DFT results

Compound & Space group & System & Functional & Remark & Result \\
\hline
Mg adatom on substrate-free graphene with a nanopore of four missing atoms (one C and its three nearest neighbours) & - & where the atom settles on the sheet & r²SCAN+rVV10 & - & Bader charge of Mg 1.77 e; Hirshfeld moment of Mg 0.00 μB; net spin moment 0 μB; shortest Mg-C distance 2.33 Å \\
adsorbate-free Mo(110) & - & surface Mo atom (bonded to 10 Mo, and to C of the adsorbate; level with the adsorbate-free surface's top heavy atom) beside intact adsorbed CF3COOH, adsorption density 0.89 nm⁻² & r²SCAN ΔSCF on r²SCAN+rVV10 geometries & its lab check passed, but had no case like this & core-level Mo 3d5/2 binding energy (from the Fermi level, calibrated to one measured line) 227.59 eV; core-level Mo 3d5/2 binding-energy shift (relative to the substrate's own line) -0.31 eV; initial-state part of the Mo 3d5/2 shift (relative to the substrate's own line) -0.19 eV; final-state (screening) part of the Mo 3d5/2 shift (relative to the substrate's own line) -0.12 eV \\
a 5-atom Zn cluster on bare monoclinic HfO2(-111) & - & lowest form found, unreacted with the surface & r²SCAN+rVV10 & this method missed its lab check & binding energy per atom against isolated adatoms (positive if bound) 0.29 eV; energy to detach one atom as an isolated adatom 0.46 eV; energy per atom relative to the bulk metal 0.86 eV; binding energy per atom against free atoms (positive if bound) 0.83 eV; energy to split into adsorbed clusters of 3 and 2 atoms 0.59 eV \\
electron-induced heterolysis TaCl4(OCH2CF3) → TaCl4⁺ + OCH2CF3⁻ in the gas phase & - & - & r²SCAN-D4//ωB97X-D3(BJ) & not checked against measurements & thermochemical threshold energy at 0 K 8.65 eV \\
a-InGaZnO4 & - & Zn atom (bonded to 3 O and 1 H; to 4 O without the defect; 1.74 Å from the defect) at interstitial H (charge -1; as H on metal; nearest metals Ga at 1.7 Å, Zn at 1.7 Å, Ga at 3.0 Å, In at 3.3 Å and Ga at 3.4 Å) & LAK on r²SCAN geometries & such values missed their lab check; a learned potential made the glass; the structure isn't a minimum in HSE06; usually not the lowest form at this charge & quadrupole coupling C_Q of ⁶⁷Zn -18.8 MHz \\
aqueous cleavage of the Si-O bond of Si(OH)3-OSO2OH (a cluster model of SiO2 in sulfuric acid) by H3PO4 & - & microsolvated by 3 extra waters, 1 mol/L etchant, associative route & LC-ωPBE-D3(BJ)/SMD//B3LYP-D4 & this method missed its lab check; the change with temperature is unreliable & log10 of the Eyring rate per bond in s⁻¹ (80 °C, 1 mol/L of etchant) 7.3; log10 of the Eyring rate per bond in s⁻¹ (160 °C, 1 mol/L of etchant) 8.0 \\
silicon (100) surface, 2×1 dimer reconstruction, with one chlorine atom on each dimer atom & - & reaction Cl* + PH2(tBu) → PH(tBu)* + HCl (PH2(tBu) = (tert-butyl)phosphine), 10 Pa gas pressure, 1.18 nm² cell & transition-state theory on HSE06-D3(BJ)//r²SCAN+rVV10 & r2SCAN+rVV10 missed its lab check on sticking probabilities; a higher saddle may lie on the way; the saddle may be that of another motion & log10 of the net rate per site in s⁻¹, ignoring competing reactions (150 °C) -10.0; log10 of the net rate per site in s⁻¹, ignoring competing reactions (250 °C) -8.4; log10 of the net rate per site in s⁻¹, ignoring competing reactions (350 °C) -7.2; log10 of the net rate per site in s⁻¹, ignoring competing reactions (450 °C) -6.4 \\
unpassivated clean InAs(110) surface & - & reaction Si (adatom) + In (top layer) → Si (top layer) + In (adatom) (an adatom's exchange into the top layer), 1.57 nm² surface cell & r²SCAN+rVV10 & not checked against measurements & activation barrier 0.46 eV; reverse barrier 1.50 eV \\
Ti(N(CH3)2)2(NH2) adsorbed on N/Ti-terminated TiN(100) & - & - & RPBE//rev-vdW-DF2 & the same calculation in rev-vdW-DF2 missed its lab check & formation energy (against Ti(s), CH4(g), NH3(g) and H2(g)) 3.41 eV \\
the reaction Rh(CH2CHCHCH2)Cp(g) + 1/2 CH3OH(g) → Rh(s) + CH2CHCHCH2(g) + 1/2 HCHO(g) + 5/2 C2H2(g) + 1/2 H2(g) & - & - & ωB97M-V with measured sublimation enthalpies & this method missed its lab check & reaction enthalpy at 298 K 4.77 eV \\
electron-induced dipolar dissociation of gaseous SnH3(NCO) into H⁻ and SnH2(NCO)⁺ & - & - & ωB97M-V//ωB97X-D3(BJ) & not checked against measurements & thermochemical threshold energy at 0 K 10.15 eV \\
HfSiO4 & I41/amd & P on Si's site, net spin 0 μB at charge +1 and 1 μB at charge 0 & r2SCAN meta-GGA & one charge is never the lowest (negative U); this method missed its lab check & transition level above valence band (+1/0) 5.70 eV; transition level below conduction band (+1/0) 0.29 eV \\
amorphous In-Ga-Zn oxide (In:Ga:Zn = 10:1:1) & - & O atom (bonded to 2 In and 1 Ga; 3.02 Å from the defect) at interstitial H (charge -1; as a hydroxyl; nearest metals In at 2.6 Å, In at 2.6 Å, In at 2.8 Å, In at 2.9 Å and In at 3.0 Å) & r2SCAN meta-GGA & such values missed their lab check; a learned potential made the glass; it may ionize in a larger cell; metals trap two of the electrons, and in HSE06 such forms are almost never as stable as charge +1; includes a lasting rearrangement of the glass & quadrupole coupling C_Q of ¹⁷O 3.62 MHz; field-gradient asymmetry η 0.16 \\
Ge(100)-(2×1), with one Cl on each dimer atom & - & recoil ejection of Cl from the surface, kick along the outward normal to the Cl atom, which has 1 Cl-Ge bond to the surface and is outermost, 1.28 nm² cell at 0 K, one trajectory after a recoil of 4.043 eV & r²SCAN molecular dynamics & - & force pulling the Cl back (at 13.19 fs) 2.43 eV/Å; force pulling the Cl back (at 25.24 fs) 2.05 eV/Å; force pulling the Cl back (at 43.66 fs) 1.47 eV/Å; force pulling the Cl back (at 68.14 fs) 0.65 eV/Å; force pulling the Cl back (at 99.4 fs) 0.27 eV/Å \\
gas-phase reaction Co2(CO)8 → Co2(CO)7 + CO & - & - & ωB97M-V//PBE0-D3(BJ) & not checked against measurements; unsure, as CCSD(T) disagrees; a ground state's spin is unsure & reaction enthalpy at 298 K 34.0 kJ/mol \\
OH⁻ attack on SiH2(GeH3)–H (molecular model of SiGe) in water with rupture of the Si–H bond & - & microsolvated by 3 extra waters, 1 mol/L etchant, associative route & ωB97M-V/SMD//B3LYP-D4 & this method missed its lab check & gas-phase electronic part of the Gibbs energy barrier at 25 °C -44.4 kJ/mol; continuum solvation part of the Gibbs energy barrier at 25 °C 54.1 kJ/mol; zero-point part of the Gibbs energy barrier at 25 °C 6.5 kJ/mol; thermal enthalpy part of the Gibbs energy barrier at 25 °C -3.0 kJ/mol; entropic (-TΔS) part of the Gibbs energy barrier at 25 °C 54.6 kJ/mol \\